Computed values

Q: What does PBE give for the (100) facet of GaPb$_{2}$Sn$_{2}$ (#13) (film 18.3 angstroms in thickness) (remark: doubtful: it includes the strain energy of another functional's geometry)?
A: The surface energy γ is 0.34 J m-2.

Q: What does r2SCAN+rVV10 give for the (110) facet of HfTaB$_{2}$ (#123) (film 4.7 angstroms in thickness) (remark: doubtful: it includes the strain energy of another functional's geometry)?
A: The surface energy γ is 2.52 J m-2.